First-principles data

Q: What does HSE06-D3(BJ)//r2SCAN+rVV10 give for the etch step *Zr + *OH + HF(g) → *Zr-F + H2O(g) (HF turning OH into H2O) on hydroxylated monoclinic ZrO2(001), with 7.5 bridging OH per nm² (1.07 nm² supercell) (remark: not checked against measurements)?
A: The adsorption energy before reaction (negative if bound) is -0.48 eV, the reaction energy (from the separated reactants to the separated products) is -0.27 eV and the reaction energy (from the separated reactants to the adsorbed products, before desorption) is -0.82 eV.

Q: What does LAK on r2SCAN geometries give for a Ga atom (bonded to 4 O at 1.82 to 1.91 Å) (the higher in coupling of 2 such) in amorphous indium gallium zinc oxide with an atomic ratio of In:Ga:Zn = 2:2:1 (no defects, quench #6) (remark: such values missed their lab check; a learned potential made the glass)?
A: The quadrupole coupling C_Q of ⁷¹Ga is 24.9 MHz.

Q: What does transition-state theory on r2SCAN+rVV10 give for one HF molecule in amorphous SiOCN containing 11 atomic percent hydrogen (modeled as Si40O40N18C10H14) (bottleneck of one cell, ring = 7 Si + 2 N + 5 O, d(bottleneck center–nearest atom) = 1.57 Å in the unperturbed host, guest–host d_min = 1.43 Å for H···O) (remark: not checked against measurements; the glass is a bond-switching model; for the intact gas, which may also react with the glass; uncertain by an order of magnitude or more; a real film may be far more permeable)?
A: The log10 of the permeability in mol/(m s Pa) (that cell's, dilute gas, 200 °C) is -24.6 and the log10 of the permeability in mol/(m s Pa) (that cell's, dilute gas, 400 °C) is -21.9.

Q: What does RPBE at r2SCAN's lattice give for the Ga vacancy next to the H interstitial in InGaZnO4 (P2/m) (row-type Ga/Zn arrangement, net charge: -2, defect symmetry: Cs)?
A: The bond length H-O (at the defect) is 0.993 Å and the distance H···O (to the nearest acceptor that the defect's H faces) is 1.948 Å.